Calculated properties

## orthorhombic CrGe$_2$Se$_3$ [Immm]
PET-OMat-S (machine-learned potential) results
cell volume per atom: 21.6 Å3/atom

## CrB-type SrSi(100) slab, film thickness 7.2 Å
PBE+D3(BJ) results
surface energy per unit area: 1.15 J/m^2